DFT results

Q: What does PBE give for a sheet of Bi5SbS9 (+2% biaxial strain in its plane)?
A: The calculated band-gap energy is 0.74 eV.

Task: estimate the PBEsol result for SrFe2P4O14 in P-1 (-3% biaxial strain in the (001) plane) (remark: not the ground state).
Answer: calculated band-gap energy 0.30 eV

Q: What does PBE give for tetragonal Ti5C2N3 in I4/mmm, tetragonal (+1% biaxial strain in the (110) plane)?
A: The calculated band-gap energy is 0.00 eV.

Q: What does HSE06@PBE give for monoclinic ordered Hf0.5Zr0.5O2 in Pc, monoclinic (+1.6% uniaxial strain along [010])?
A: The calculated band-gap energy is 6.05 eV.

Q: What does r2SCAN+SOC give for tetragonal Al4NbRu5 intermetallic in P4/m, tetragonal?
A: The calculated band-gap energy is 0.00 eV.

Q: What does HSE06 give for trigonal indium scandium aluminum nitride (In4ScAlN6) in P3m1, trigonal?
A: The calculated band-gap energy is 1.72 eV.

Task: estimate the LDA result for cubic silver(I) oxide in Pn-3m, cubic (-1.6% biaxial strain in the (001) plane).
Answer: calculated band-gap energy 0.00 eV
When Ag2O (Pn-3m) is measured, the band gap is 1.46 eV (p-type).

Task: estimate the HSEsol result for rhombohedral CaCNSb in R3m, rhombohedral.
Answer: calculated band-gap energy 0.75 eV